r2SCAN run on GeRh₃Sr₂ (20-25) surface (R-3m, #166) finished: work function Φ = 2.88 eV
r2SCAN run on C54 TiSi2 (Fddd), (111) surface finished: work function Φ = 4.52 eV [measured: TiSi2 (Fddd): work function 3.95 eV]
r2SCAN run on AgSc₂Si₂ (201) surface (P4/mbm, #127) finished: work function Φ = 4.11 eV
r²SCAN+rVV10 run on Sb₃Te (021) surface (Cmcm, #63) finished: work function Φ = 4.52 eV
r2SCAN run on Ag₅Al₄ (11-2) surface (P-1, #2) finished: work function Φ = 4.56 eV
r²SCAN+rVV10 run on N₂OTi₆ (013) surface (Pnnm, #58) finished: work function Φ = 3.19 eV
PBEsol run on C₂N₄Ti₉ (10-12) surface (P-3c1, #165) finished: work function Φ = 3.16 eV
r2SCAN run on BeRu₃V₂ (01-14) surface (P-3m1, #164) finished: work function Φ = 4.30 eV
r2SCAN run on B₂C₂La (201) surface (P4/mbm, #127) finished: work function Φ = 2.58 eV
r2SCAN run on AsSiZr₄ (010) surface (Pmc2₁, #26) finished: work function Φ = 3.82 eV
r2SCAN run on In₃O₆Sn (21-34) surface (R-3, #148) finished: work function Φ = 4.18 eV
r²SCAN+rVV10 run on CaCu₃Ga₂ (11-21) surface (P6/mmm, #191) finished: work function Φ = 3.86 eV